Computed values

## cubic Co1 Cu1 Pd6 (Fm-3m, No. 225), (311) facet
r2SCAN meta-GGA results
surface energy: 1.73 J/m2

## rhombohedral Cu1 P2 Sb1 Te6 (R-3, No. 148)
DD-r2SCANH with spin-orbit coupling results
computed band gap: 0.83 eV

## rhombohedral Er5 P4 Se1 (R-3m, No. 166)
r2SCAN meta-GGA results
shear modulus: 66 GPa
Young's modulus: 161 GPa

## Sr3Ga2O6 (R-3c), (0001) surface
r2SCAN meta-GGA results
remark: perhaps lowered by a distortion
surface energy: 1.04 J/m2

## tetragonal Ag1 P1 Pd5 (P4/mmm, No. 123)
r2SCAN meta-GGA results
shear modulus: 49 GPa
Young's modulus: 134 GPa

## tetragonal K2 O4 Pu1 (I4/mmm, No. 139)
r2SCAN meta-GGA results
elongation of the equilibrium shape: 1
share of the equilibrium shape on its main form of face: 57 %
share of the equilibrium shape on {001}: 56.8 %

## LaAsS (Pnma)
DD-RSH-CAM with spin-orbit coupling results
computed band gap: 0.53 eV

## cubic lutetium gallium garnet (Ia-3d, No. 230)
r2SCAN meta-GGA results
shear modulus: 92 GPa
Young's modulus: 237 GPa

## orthorhombic Cd1 N2 Si1 (Pmc21, No. 26)
HSE06 hybrid DFT results
computed least direct gap: 2.41 eV

## TaV3C (Pnma), (001) surface
r2SCAN meta-GGA results
surface energy: 3.06 J/m2

## Bi8ScIn7O24 (P1)
r2SCANh results
net magnetic moment: 0.00 μB/atom

## HfNiAu (Pnma)
r2SCAN meta-GGA results
bulk modulus: 175 GPa

## tetragonal Ag1 Cu23 Se32 Ta8 (P-42m, No. 111)
r2SCANh results
volume: 23.3 Å³/atom

## Sc2SbS (R-3m), (10-14) surface
r2SCAN+rVV10 results
surface energy: 0.67 J/m2

## cubic Ga8 Ni6 Zn1 (Pm-3m, No. 221)
r2SCAN meta-GGA results
shear modulus: 53 GPa
Young's modulus: 142 GPa

## tetragonal Cu2 Mg1 Se4 Si1 (I-4, No. 82), no spin
HSE06 hybrid DFT results
computed band gap: 2.20 eV